First-principles data

c-In2O3, Mg_In-Sn_In, charge +1, spin 1/2, on the In site with 6 O at a mean 2.18 Å and the In site with 6 O at a mean 2.19 Å, about C1 symmetry, nucleus: In with 6 O at 2.11 to 2.29 Å, 2.29 Å from the atom with the most spin by DD-PBE0 on HSE06 geometries (remark: the isotropic part lacks core polarization) => ¹¹⁵In isotropic hyperfine constant -58.8 MHz, anisotropic ¹¹⁵In hyperfine interaction constant b (A∥ = a + 2b) -2.29 MHz